DFT results

compound; space group; case; method; remark; result
Sr-Mg-In compound Sr2Mg5In3; #115; neutral In_{Sr}, 30 atoms per supercell, pure elements as reference; SG4; doubtful: it includes the strain energy of another functional's geometry; formation energy E_f 1.6 eV
FePd3Au; C2/c; (001) surface, 9.0 Å film; DFT (r2SCAN); -; surface energy per unit area 1.4 J m⁻²
InBiS (indium bismuth sulfide); #12; -; HSE06+D3; -; calculated VBM–CBM gap 1.2 eV
Nb2V3Al; P63/mmc; -; SG4; doubtful: it includes the strain energy of another functional's geometry; formation energy -0.1 eV/atom
Sr-Mg-Zn compound SrMg2Zn2; #139; (100) facet, 13.3 Å slab; hybrid DFT (HSE06); -; density of states N(E) averaged over approximately E_F ± 0.2 eV 0.544 states/eV per atom
TaNbGe4 (tantalum niobium germanide); #12; -; DFT (PBEsol); -; "density of states N(E) averaged over approximately E_F ± 0.2 eV 0.284 states/eV per atom; Voigt–Reuss–Hill shear modulus 126.4 GPa; Hill Young's modulus E_H 299.9 GPa; isotropic Poisson ratio (VRH) 0.186; isotropic aggregate V_P 5.780 km/s; v_t (polycrystal) 3.590 km/s"
Pt-Zn-Sn compound Pt2Zn3Sn2; #194; -; r2SCAN+SOC; -; density of states N(E) averaged over approximately E_F ± 0.4 eV 0.261 states/eV per atom
Mg-Hf-Cu-Zn compound MgHfCuZn; #216; neutral Zn_{Mg}, 32 atoms per supercell, pure elements as reference; DFT (r2SCAN); -; formation energy E_f 0.1 eV
Sc-Cu-Zn compound ScCu2Zn10; #2; neutral v_{Zn} (14-fold site), 26-site supercell; DFT (PBEsol); -; density of states N(E) averaged over approximately E_F ± 0.4 eV 0.372 states/eV per atom
BaMnRuP2 (barium manganese ruthenium phosphide); #119; (100) facet, 5.8 Å slab; DFT (r2SCAN); -; "density of states N(E) averaged over approximately E_F ± 0.2 eV 0.598 states/eV per atom; spin polarisation in the vicinity of the Fermi level -25.10 %; max. atomic spin moment m_s 3.443 Bohr magnetons"
PbCdS2 (lead cadmium sulfide); #1; Al_{Cd} (site 3 of 3), 1 out of 6; DFT (r2SCAN); doubtful: it includes the strain energy of another functional's geometry; substitutional energy 0.2 eV
NbNiAl2; I-4m2; (100) surface, 3.8 Å film; MS1; -; vacuum work function 3.9 eV
Fe2Ga2S5 (iron gallium sulfide); -; free-standing 2D crystal; DFT (PBEsol); -; vacuum work function 3.8 eV
Fr2PtTe2 (francium platinum telluride); #71; neutral v_{Pt}, 35 atoms per supercell, pure elements as reference; DFT (PBEsol); doubtful; formation energy E_f 2.0 eV
TiWRu3CoNi2; #115; -; MGGAC; -; density of states N(E) averaged over approximately E_F ± 0.4 eV 0.841 states/eV per atom
Cu7BiO12 (copper bismuth oxide); #204; neutral C_{i}, 40-site supercell; vdW-DF2; -; density of states N(E) averaged over approximately E_F ± 0.4 eV 0.412 states/eV per atom
FePt3; P63/mmc; neutral H interstitial, 24-atom cell, Pt-rich; DFT (r2SCAN); -; formation energy E_f 0.6 eV
Hf-Mo-W-Pb compound Hf8Mo3WPb4; #139; -; DFT (PBEsol); -; "density of states N(E) averaged over approximately E_F ± 0.4 eV 0.516 states/eV per atom; excess enthalpy over a mechanical mixture of P4/mmm Hf2MoPb and P4/mmm Hf2WPb -0.219 meV per atom"
Y-Rh-Ga compound YRhGa; #62; In_{Ga}, 1 out of 8; DFT (PBEsol); -; density of states N(E) averaged over approximately E_F ± 0.4 eV 0.573 states/eV per atom
Mg2AuGaSe4 (magnesium gold gallium selenide); #121; -; PET-OMat-S (machine-learned potential); -; formation energy -0.8 eV/atom
CaLaAl2Si2 (calcium lanthanum aluminum silicide); #164; Na_{Ca}, 1 out of 4; hybrid DFT (HSE06); -; substitutional energy 1.5 eV
molybdenum dinitride (MoN2); #187; (11-20) facet, 11.5 Å slab; DFT-LDA; -; vacuum work function 3.6 eV
ZrTi4Co; P4/mmm; (101) surface, 11.4 Å film; DFT (r2SCAN); -; "density of states N(E) averaged over approximately E_F ± 0.2 eV 0.962 states/eV per atom; spin polarisation in the vicinity of the Fermi level 0.72 %; max. atomic spin moment m_s 1.194 Bohr magnetons"
KB2SbO6; #148; -; hybrid DFT (HSE06); -; "calculated largest spacing between adjacent energy levels near the Fermi level 5.489 eV; calculated energy separation between the highest filled and lowest empty states 5.489 eV"
Sc-Ir-Zn compound Sc5IrZn4; #123; Lu_{Sc} (site 1 of 3), 1 out of 20; MACE-MPA-0 (machine-learned potential); -; substitutional energy 0.1 eV
CrMo2CN2; #187; -; r2SCAN+rVV10; -; density of states N(E) averaged over approximately E_F ± 0.2 eV 0.560 states/eV per atom
Sc2BiSe (scandium bismuth selenide); #12; -; hybrid DFT (HSE06); -; bulk elastic modulus 75 GPa
Zr3V2C5 (zirconium vanadium carbide); #166; -; r2SCAN+SOC; doubtful: the cell's symmetry or starting geometry may have kept it from a lower structure; density of states N(E) averaged over approximately E_F ± 0.4 eV 0.350 states/eV per atom
(010)-oriented Ga2Al2NP3 surface; #8; 3.7 Å slab; DFT-LDA; -; E_vac − E_CBM 3.7 eV
Zr2PtGe; P21/m; (010) surface, 5.9 Å film; DFT-LDA; -; calculated VBM–CBM gap 0.0 eV
hexagonal tungsten monocarbide; -; Fe_{W}, 1 out of 18; DFT (PBEsol); doubtful: the average over energy may be far from the value at the Fermi level itself, and can even change the other way; density of states N(E) averaged over approximately E_F ± 0.4 eV 0.170 states/eV per atom
Au2Cu3In; P-62m; (10-10) surface, 12.7 Å film; r2SCAN+SOC; -; vacuum work function 4.8 eV